Computed values

With r2SCAN+rVV10, we obtain for the reaction Mo(cht)(CO)3 → C10H7MoO3* + H* (by C-H scission, and then H2O leaves to the gas, taking the surface's OH with it; Mo(cht)(CO)3 = tricarbonyl(cycloheptatriene)molybdenum) on OH-covered wurtzite CoO(0001) (5.7 bridging OH/nm²) as a model for the native oxide on Co (1.40 nm² periodic slab model) (remark: this method missed its lab check on barriers; a lower path may exist; includes a rearrangement of the surface; the adsorbed molecule has a nearly broken bond) an activation energy from the adsorbed state of 1.54 eV. Calculations on the reaction O-H* + CCTBA → O-Co2(CO)6(C6H10·H)* (CCTBA = dicobalt hexacarbonyl tert-butylacetylene) on methylated amorphous SiO2 with 2.8 Si-CH3/nm² and 1.4 OH/nm² (model of SiOCH) (1.45 nm² periodic slab model) with HSE06-D3(BJ)//r2SCAN+rVV10 (remark: r2SCAN+rVV10 missed its lab check on barriers; a lower path may exist; one patch of a glass that a learned potential made; the slab may have a lower form) yield an activation energy from the adsorbed state of 2.24 eV and a transition-state energy relative to the separated reactants of 1.39 eV. Calculations on the reaction Ru(tmm)(CO)3 → RuC6H6O2* + CO* (Ru(tmm)(CO)3 = tricarbonyl(trimethylenemethane)ruthenium) on Mo(110), with half a layer of O in threefold hollows (2×1) (1.12 nm² cell) with RPBE//r2SCAN+rVV10 (remark: r2SCAN+rVV10 missed its lab check on barriers; a lower, reacted state exists) yield an activation energy from the adsorbed state of 0.22 eV. With r2SCAN+rVV10, we obtain for the reaction Ru(cymene)(chd·H)* + H2 → RuH(cymene)* + chd·H2 on amorphous TiO2 with 4.1 OH per nm², carrying the product of O-H* + Ru(cymene)(chd) → O-Ru(cymene)(chd·H)* (1.46 nm² cell) (remark: not checked against measurements; a lower path may exist; an approximate top, which may be no true saddle; one patch of a glass that a learned potential made) an activation energy from the adsorbed state of 1.06 eV and a transition-state energy relative to the separated reactants of 0.98 eV. With r2SCAN+rVV10, we obtain for the reaction Ru(C6H6)(chd·H)* + H2 → Ru(chd·H)(H2)* + C6H6 (with the co-reactant's H-H bond parted) on amorphous WO3 with 4.1 OH per nm² (a model of tungsten's native oxide), carrying the product of O-H* + Ru(C6H6)(chd) → O-Ru(C6H6)(chd·H)* (1.46 nm² periodic slab model) (remark: not checked against measurements; a higher saddle may lie on the way; a lower path may exist; an unconfirmed saddle; one patch of a glass that a learned potential made) an activation energy from the adsorbed state of 0.47 eV and a transition-state energy relative to the separated reactants of 0.39 eV. Calculations on the reaction C7H18NSi* → CH2* + C6H16NSi* at a full inhibitor layer of (diethylamino)trimethylsilane (bound by SiMe3(NEt2) → SiC7H18N* + ½ H2; 1.9 per nm²) on bare Ru(0001) (1.57 nm² cell) with RPBE//r2SCAN+rVV10 (remark: r2SCAN+rVV10 missed its lab check on layers' densities and losses) yield an activation barrier of 0.56 eV. Calculations on the reaction O-H* + Ru(EtCp)(dmpd) → O-Ru(EtCp)* + Hdmpd (Ru(EtCp)(dmpd) = (2,4-dimethylpentadienyl)(ethylcyclopentadienyl)ruthenium) on amorphous MoO3 with 4.1 × 10¹⁴ OH/cm² (model of Mo native oxide) (1.46 nm² periodic slab model) with optB88-vdW//r2SCAN+rVV10 (remark: r2SCAN+rVV10 missed its lab check on barriers; an electron probably moves on adsorption; from a constrained structure, not a true saddle; its electronic state is in doubt; one patch of a glass that a learned potential made; the adsorbed molecule is an ion) yield an activation energy from the adsorbed state of 0.92 eV. Calculations on the reaction Ru(acac)2(CO)2 → RuC12H14O6* (in which the surface's Si-N bond parts; Ru(acac)2(CO)2 = bis(acetylacetonato)dicarbonylruthenium) on a-Si3N4 with 4.3 NH2/nm² and 4.3 NH/nm² (2.33 nm² periodic slab model) with r2SCAN+rVV10 (remark: this method missed its lab check on barriers; its edge-sharing tetrahedra may be unusually reactive; one patch of a glass that a learned potential made; the slab has a lower form) yield an activation energy from the adsorbed state of 1.43 eV and a transition-state energy relative to the separated reactants of 0.40 eV. Calculations on the reaction C4H7O2* + H2O → nPrCOOH + OH* at a full inhibitor layer of butanoic acid (bound by nPrCOOH → C4H7O2* + ½ H2; 6.1 per nm²) on clean (111) surface of copper (1.48 nm² periodic slab model) with r2SCAN+rVV10 (remark: this method missed its lab check on layers' densities and losses; a higher saddle may lie on the way; a lower path may exist; includes a rearrangement of the surface) yield an activation energy from the adsorbed state of 1.29 eV. With rev-vdW-DF2//r2SCAN+rVV10, we obtain for the reaction O-H* + MoO2(acac)2 → O-MoO(OH)(acac)2* (MoO2(acac)2 = bis(acetylacetonato)dioxomolybdenum) on native copper oxide modeled as Cu2O(100) with 5.6 bridging OH nm⁻² (1.43 nm² periodic slab model) (remark: r2SCAN+rVV10 missed its lab check on barriers; a higher saddle may lie on the way; an unconfirmed saddle; crowded by its periodic images) an activation energy from the adsorbed state of 1.20 eV. Calculations on the reaction RuCpEt(CO)2 → C9H9O2Ru* + H* (by C-H scission; RuCpEt(CO)2 = dicarbonyl(cyclopentadienyl)(ethyl)ruthenium) on clean (0001) surface of cobalt (0.84 nm² periodic slab model) with r2SCAN+rVV10 (remark: this method missed its lab check on barriers) yield an activation energy from the adsorbed state of 0.35 eV and a transition-state energy relative to the separated reactants of -1.94 eV. Calculations on the reaction Hf(NEtMe)4 → Hf(NEtMe)3* + NEtMe* (with further changes of bonds; Hf(NEtMe)4 = tetrakis(ethylmethylamido)hafnium) on HfO2(-111) (monoclinic, hydroxylated, terminal OH 2.3/nm², bridging OH 2.3/nm²) (1.31 nm² periodic slab model) with optB88-vdW//r2SCAN+rVV10 (remark: r2SCAN+rVV10 missed its lab check on barriers; crowded by its periodic images) yield an activation energy from the adsorbed state of 0.66 eV and a transition-state energy relative to the separated reactants of -1.60 eV. With HSE06-D3(BJ)//r2SCAN+rVV10, we obtain for the reaction N-H* + Hf(MeCp)2Me(OMe) → N-Hf(MeCp)2Me* + MeOH (Hf(MeCp)2Me(OMe) = methoxo(methyl)bis(methylcyclopentadienyl)hafnium) on amorphous Si2N2O (1.7 NH2/nm², 3.4 OH/nm², 3.4 NH/nm²) (1.18 nm² periodic slab model) (remark: r2SCAN+rVV10 missed its lab check on barriers; its edge-sharing tetrahedra may be unusually reactive; one patch of a glass that a learned potential made; the slab has a lower form) an activation energy from the adsorbed state of 1.31 eV and a transition-state energy relative to the separated reactants of 0.02 eV. With r2SCAN+rVV10, we obtain for the reaction Si-H* + Ge2H6 → Si-GeH3* + GeH4 on Si(110), with one H on each top Si atom (1.25 nm² cell) (remark: this method missed its lab check on barriers; a lower path may exist) an activation energy from the adsorbed state of 2.51 eV and a transition-state energy relative to the separated reactants of 2.27 eV. Calculations on the reaction Zr(NMe2)4 → C8H23N4Zr* + H* (by C-H scission; Zr(NMe2)4 = tetrakis(dimethylamido)zirconium) on non-crystalline RuO2 skin on Ru(0001) carrying 3.8 OH groups per nm² (native oxide of ruthenium, modelled) (1.57 nm² periodic slab model) with r2SCAN+rVV10 (remark: this method missed its lab check on barriers; includes a change of the surface's moments; includes a rearrangement of the surface; its electronic state is in doubt; one patch of a glass that a learned potential made) yield an activation energy from the adsorbed state of 1.51 eV. Calculations on the reaction C4H11O3Si* + H2 → Si(nBu)(OH)3 + H* at a full inhibitor layer of butyltrihydroxysilane (bound by Si(nBu)(OH)3 + OH* → SiC4H11O3* + H2O; 3.6 per nm²) on amorphous Al2O3 with 7.2 OH per nm² (1.11 nm² cell) with ωB97M-V//r2SCAN+rVV10 (remark: r2SCAN+rVV10 missed its lab check on layers' densities and losses; one patch of a glass that a learned potential made; the slab has a lower form) yield an activation energy from the adsorbed state of 2.38 eV, a transition-state energy relative to the separated reactants of 2.34 eV, a ΔEr for forming the adsorbed products from the non-interacting reactants of 1.76 eV, a ΔE_rxn (separated reactants → separated products) of 2.95 eV and a desorption energy E_des of the gas-phase product of 1.19 eV. With ωB97M-V//r2SCAN+rVV10, we obtain for the reaction Ru(acac)(CO)2* + H2 → RuH(CO)2* + Hacac on hydroxylated monoclinic ZrO2(-111), with 4.5 bridging OH per nm², carrying the product of Ru(acac)2(CO)2 → Ru(acac)(CO)2* + acac* (1.33 nm² periodic slab model) (remark: not checked against measurements; a higher saddle may lie on the way; the precursor's own reaction is doubtful) an activation energy from the adsorbed state of 1.43 eV and a transition-state energy relative to the separated reactants of 1.32 eV. With RPBE//r2SCAN+rVV10, we obtain for the reaction O-H* + Ru(C6H6)(chd) → O-Ru(C6H6)(chd·H)* (Ru(C6H6)(chd) = (benzene)(1,3-cyclohexadiene)ruthenium) on TiN(111), with a full layer of O in the places of the next N, and H on one O in three (0.93 nm² cell) (remark: r2SCAN+rVV10 missed its lab check on barriers; a lower path may exist; the saddle may be that of another motion) an activation energy from the adsorbed state of 1.88 eV and a transition-state energy relative to the separated reactants of 2.07 eV. Calculations on the reaction [C6H6N]* + MoCl5 → Cl* + [C6H6N]MoCl4 at a full inhibitor layer of aniline (bound by aniline → C6H6N* + H*; 3.6 per nm²) on bare CoSi2(111), ending in a Si-Co-Si trilayer (1.10 nm² cell) with rev-vdW-DF2//r2SCAN+rVV10 (remark: not checked against measurements; an unconfirmed saddle; the adsorbed precursor is ionized, so this holds only at about one per cell) yield an activation energy from the adsorbed state of 1.80 eV. Calculations on the reaction Si3H8 → SiH(SiH3)2* + H* (opening one of the surface's Si-Ge bonds) on Si0.5Ge0.5(100)-(2×1), with one H on each dimer atom (1.22 nm² cell) with r2SCAN+rVV10 (remark: this method missed its lab check on barriers; one random arrangement of the alloy) yield an activation energy from the adsorbed state of 2.06 eV and a transition-state energy relative to the separated reactants of 1.61 eV. Calculations on the reaction Ru(EtCp)* + H2 → RuH* + EtCpH on amorphous Ta2O5 (4.7 OH per nm²) after chemisorption of (ethylcyclopentadienyl)(dimethylpentadienyl)ruthenium as O-Ru(EtCp)* at O-H* sites with release of Hdmpd (1.27 nm² periodic slab model) with HSE06-D3(BJ)//r2SCAN+rVV10 (remark: not checked against measurements; a bond of the adsorbed molecule is much longer than in the gas; from a constrained structure, not a true saddle; one patch of a glass that a learned potential made; the precursor's own reaction is doubtful; the slab has a lower form) yield an activation energy from the adsorbed state of 0.83 eV. With RPBE//r2SCAN+rVV10, we obtain for the reaction Mo(cht)(CO)3 → MoC10H8O3* (in which its C bonds to the surface's N; Mo(cht)(CO)3 = tricarbonyl(cycloheptatriene)molybdenum) on bare cubic TaN(100), distorted (1.54 nm² cell) (remark: r2SCAN+rVV10 missed its lab check on barriers; a structure isn't fully relaxed; its electronic state is in doubt; the adsorbed molecule has a nearly broken bond; the ideal slab's distortion is peculiar to this cell) an activation energy from the adsorbed state of 1.60 eV. Calculations on the reaction C4H4N* + H2 → pyrrole + H* at a full inhibitor layer of pyrrole (bound by pyrrole → C4H4N* + ½ H2; 4.7 per nm²) on clean (110) surface of tungsten (1.48 nm² periodic slab model) with optB88-vdW//r2SCAN+rVV10 (remark: r2SCAN+rVV10 missed its lab check on layers' densities and losses; a barrierless path may exist; a lower path may exist; the saddle may be that of another motion) yield an activation energy from the adsorbed state of 1.05 eV and a transition-state energy relative to the separated reactants of 0.99 eV. With rev-vdW-DF2//r2SCAN+rVV10, we obtain for the reaction Ru(acac)3 → Ru(acac)2* + acac* (Ru(acac)3 = tris(acetylacetonato)ruthenium) on clean (111) surface of platinum (1.67 nm² periodic slab model) (remark: r2SCAN+rVV10 missed its lab check on barriers; a higher saddle may lie on the way; its electronic state is in doubt; the adsorbed molecule has a nearly broken bond; the saddle may be that of another motion) an activation energy from the adsorbed state of 0.89 eV.